Calculations on Rb6AgF12 in R-3 with r²SCAN yield a mean Bader basin volume (Rb) of 26.0 Å³, a mean Bader basin volume (Ag) of 12.9 Å³ and a mean Bader basin volume (F) of 17.1 Å³.
With r²SCAN, we obtain for intermetallic CaPtCd<sub>2</sub> in Pnma, No. 62 a mean Bader basin volume (Ca) of 14.6 Å³, a mean Bader basin volume (Pt) of 27.6 Å³ and a mean Bader basin volume (Cd) of 23.7 Å³.
Calculations on LaAlGe (lanthanum aluminum germanide) in I4<sub>1</sub>md, No. 109 with r²SCAN yield a mean Bader basin volume (La) of 23.9 Å³, a mean Bader basin volume (Al) of 14.7 Å³ and a mean Bader basin volume (Ge) of 32.0 Å³.
Calculations on Sc2HfVO6 in R3 with r2SCAN+U yield a mean Bader basin volume (Sc) of 8.6 Å³, a mean Bader basin volume (Hf) of 10.1 Å³, a mean Bader basin volume (V) of 10.2 Å³ and a mean Bader basin volume (O) of 13.4 Å³.
With r2SCAN+rVV10, we obtain for C12H16O3S in P21 a mean Bader basin volume (C) of 9.4 Å³, a mean Bader basin volume (H) of 6.4 Å³, a mean Bader basin volume (O) of 14.8 Å³ and a mean Bader basin volume (S) of 17.2 Å³.
With r2SCAN+rVV10, we obtain for the gold aluminum telluride AuAl<sub>5</sub>Te<sub>8</sub> in P-42m, No. 111 a mean Bader basin volume (Au) of 28.7 Å³, a mean Bader basin volume (Al) of 8.8 Å³ and a mean Bader basin volume (Te) of 44.7 Å³.
Calculations on Pb<sub>2</sub>NpTeO<sub>8</sub> in P2<sub>1</sub>/c, No. 14 with r²SCAN yield a mean Bader basin volume (Pb) of 21.8 Å³, a mean Bader basin volume (Np) of 14.4 Å³, a mean Bader basin volume (Te) of 8.6 Å³ and a mean Bader basin volume (O) of 13.9 Å³.
Calculations on the magnesium scandium hafnium nitride Mg<sub>2</sub>ScHf<sub>3</sub>N<sub>6</sub> in C2/m, No. 12 with r²SCAN yield a mean Bader basin volume (Mg) of 4.8 Å³, a mean Bader basin volume (Sc) of 8.8 Å³, a mean Bader basin volume (Hf) of 10.4 Å³ and a mean Bader basin volume (N) of 14.2 Å³.
With r²SCAN, we obtain for Li<sub>2</sub>PoS<sub>3</sub> in P2<sub>1</sub>/c, No. 14 a mean Bader basin volume (Li) of 4.0 Å³, a mean Bader basin volume (Po) of 21.8 Å³ and a mean Bader basin volume (S) of 31.6 Å³.
Calculations on BaAsS<sub>2</sub> in C2, No. 5 with r2SCAN+rVV10 yield a mean Bader basin volume (Ba) of 27.8 Å³, a mean Bader basin volume (As) of 24.2 Å³ and a mean Bader basin volume (S) of 29.3 Å³.
Calculations on the yttrium palladium telluride Y<sub>7</sub>Pd<sub>2</sub>Te<sub>2</sub> in Imm2, No. 44 with r²SCAN yield a mean Bader basin volume (Y) of 20.7 Å³, a mean Bader basin volume (Pd) of 39.2 Å³ and a mean Bader basin volume (Te) of 40.5 Å³.
Calculations on intermetallic Sr<sub>2</sub>Pd<sub>3</sub>Zn in P6<sub>3</sub>/mmc, No. 194 with r²SCAN yield a mean Bader basin volume (Sr) of 18.2 Å³, a mean Bader basin volume (Pd) of 23.2 Å³ and a mean Bader basin volume (Zn) of 16.8 Å³.
With r2SCAN+rVV10, we obtain for the lithium yttrium protactinium selenide LiYPaSe<sub>4</sub> in Imma, No. 74 a mean Bader basin volume (Li) of 4.3 Å³, a mean Bader basin volume (Y) of 15.1 Å³, a mean Bader basin volume (Pa) of 21.3 Å³ and a mean Bader basin volume (Se) of 39.6 Å³.
Calculations on Ti<sub>3</sub>BBi in P6<sub>3</sub>/mmc, No. 194 with r²SCAN yield a mean Bader basin volume (Ti) of 12.0 Å³, a mean Bader basin volume (B) of 13.7 Å³ and a mean Bader basin volume (Bi) of 31.3 Å³.
Calculations on C<sub>12</sub>H<sub>11</sub>ClN<sub>2</sub>O<sub>3</sub> in P2<sub>1</sub>, No. 4 with r2SCAN+rVV10 yield a mean Bader basin volume (C) of 9.9 Å³, a mean Bader basin volume (H) of 5.2 Å³, a mean Bader basin volume (O) of 16.5 Å³, a mean Bader basin volume (N) of 12.7 Å³ and a mean Bader basin volume (Cl) of 30.4 Å³.
Calculations on intermetallic Mg<sub>6</sub>Rh<sub>5</sub> in Immm, No. 71 with r²SCAN yield a mean Bader basin volume (Mg) of 5.8 Å³ and a mean Bader basin volume (Rh) of 28.2 Å³.
With r2SCAN+U, we obtain for the rubidium thallium uranium chloride RbTlUCl<sub>6</sub> in P-31c, No. 163 a mean Bader basin volume (Rb) of 29.7 Å³, a mean Bader basin volume (Tl) of 33.6 Å³, a mean Bader basin volume (U) of 19.1 Å³ and a mean Bader basin volume (Cl) of 36.4 Å³.
With r²SCAN, we obtain for the copper zinc germanide Cu<sub>12</sub>Zn<sub>3</sub>Ge in P4/mmm, No. 123 a mean Bader basin volume (Cu) of 11.9 Å³, a mean Bader basin volume (Zn) of 11.7 Å³ and a mean Bader basin volume (Ge) of 14.6 Å³.
Calculations on intermetallic Sc<sub>6</sub>Ga<sub>2</sub>Al in P-62m, No. 189 with r²SCAN yield a mean Bader basin volume (Sc) of 14.7 Å³, a mean Bader basin volume (Ga) of 33.5 Å³ and a mean Bader basin volume (Al) of 36.1 Å³.
With r²SCAN, we obtain for HfFe2Pd8 in C2/m a mean Bader basin volume (Hf) of 12.2 Å³, a mean Bader basin volume (Fe) of 10.9 Å³ and a mean Bader basin volume (Pd) of 16.3 Å³.
With r2SCAN+rVV10, we obtain for intermetallic YAuBi<sub>2</sub> in I4/mmm, No. 139 a mean Bader basin volume (Y) of 16.9 Å³, a mean Bader basin volume (Au) of 23.9 Å³ and a mean Bader basin volume (Bi) of 31.3 Å³.
Calculations on C<sub>3</sub>H<sub>10</sub>Cl<sub>5</sub>Hg<sub>2</sub>N in P-1, No. 2 with r2SCAN+rVV10 yield a mean Bader basin volume (N) of 8.7 Å³, a mean Bader basin volume (H) of 5.9 Å³, a mean Bader basin volume (Hg) of 23.1 Å³, a mean Bader basin volume (C) of 9.5 Å³ and a mean Bader basin volume (Cl) of 31.3 Å³.
With r²SCAN, we obtain for V4WMn in P2/m a mean Bader basin volume (V) of 11.7 Å³, a mean Bader basin volume (W) of 19.4 Å³ and a mean Bader basin volume (Mn) of 15.3 Å³.
With r2SCAN+rVV10, we obtain for CsZr2Br9 in P2/c a mean Bader basin volume (Cs) of 38.7 Å³, a mean Bader basin volume (Zr) of 12.8 Å³ and a mean Bader basin volume (Br) of 37.2 Å³.